Computed values

* K2PtC2 (No. 164), (0001) biaxial strain, ε = +1%: PBE (remark: doubtful) harmonic mean of the directional hole effective masses 0.500 m₀
* TiSnS4 (Imma): PBE average volume per atom 22.5 Å^3/atom
* beta-quartz SiO2: PBEsol energy difference ΔE with respect to the P41212 phase 6.93 meV per atom
* SnGeSi14 (No. 111): GLLB-SC calculated electronic band gap 0.62 eV
* CdZnS2 (No. 156): r²SCAN (remark: without LO-TO splitting) highest-frequency Γ mode without LO–TO splitting 328 cm^-1
* ZrSnO4 (No. 65): PET-OMAD-S (machine-learned potential) average volume per atom 12.5 Å^3/atom
* GeS2 (No. 137): LDA heat of formation -0.39 eV/atom; vs experimental value: GeS2 (phase not stated): formation enthalpy -125.4 kJ/mol (298 K)
* HgZn4Te5 (No. 119): PBEsol average volume per atom 29.0 Å^3/atom
* AlF3 (No. 221), under biaxial strain of +1.5% in the (111) plane, other dimensions fixed: HSE06@PBE calculated electronic band gap 9.74 eV; vs experimental value: unstrained AlF3 (R-3c): band gap 11.0 eV (approximate value)
* SnReSe2Te2 (No. 6): r2SCAN+rVV10 lattice constant a 6.082 angstrom, b-axis lattice constant 3.504 angstrom, c-axis lattice parameter 7.286 angstrom, calculated density 7.712 g/cm³, avg. NN distance rNN 2.606 angstrom, ∠(a, c) of the conventional cell 95.27 °
* ZrTiS2Se2 (No. 156), (0001) biaxial strain, ε = -1.5%: PBE+D3(BJ) lowest zone-center optical phonon frequency (negative if imaginary) 35.91 cm^-1
* Zr3GeO8 (No. 47): r²SCAN calculated density 6.225 g/cm³, avg. NN distance rNN 2.128 angstrom, lattice constant a 3.572 angstrom, b-axis lattice constant 5.023 angstrom, c-axis lattice parameter 7.052 angstrom, average distance from the Ge site to its 8 nearest neighbors 2.106 angstrom
* CuAu-ordered GaAlN2 (No. 115), ε_[001] = -3%, uniaxial: PBE (remark: without LO-TO splitting) highest-frequency Γ mode without LO–TO splitting 667 cm^-1
* AgCu2Al (No. 160): LDA density of states within about 0.2 eV of the Fermi energy 0.272 states/eV per atom
* Ta2NbP3 (No. 189), under 4 GPa pressure: PBEsol average volume per atom 17.1 Å^3/atom
* Ba3SrBi2 (No. 71), (010) biaxial strain, ε = +0.75%: PET-OMat-S (machine-learned potential) average volume per atom 45.8 Å^3/atom
* AgBiSe2 (No. 156), using the AuBiSe2 cell parameters: vdW-DF-C09 density of states within about 0.2 eV of the Fermi energy 0.135 states/eV per atom
* Hg3Sb (No. 47), under 8 GPa pressure: SCAN density of states within about 0.2 eV of the Fermi energy 0.403 states/eV per atom, average vF 9.920 10⁵ m/s
* SnGe2Si3N8 (Pm), +1.2% biaxial strain in the (010) plane: r²SCAN total energy per atom referenced to zero strain 4.368 meV per atom, avg. in-plane stress (+ = tension) 4.873 GPa
* BiNbTe5 (No. 6): PBE average volume per atom 53.6 Å^3/atom
* CoAg (No. 187), under biaxial strain of -3% in the (11-20) plane, other dimensions fixed: PBEsol (remark: doubtful) total energy per atom referenced to zero strain 30.05 meV per atom
* Nb2TaGeO8 (No. 25), under 8 GPa pressure: PBEsol average volume per atom 9.9 Å^3/atom
* GeBiSbTe4 (No. 12), (010) biaxial strain, ε = +0.5%: r²SCAN average volume per atom 30.9 Å^3/atom
* WMo (Cmmm), +2% biaxial strain in the (100) plane, other dimensions held: PET-OMat-S (machine-learned potential) (remark: without LO-TO splitting) highest-frequency Γ mode without LO–TO splitting 214 cm^-1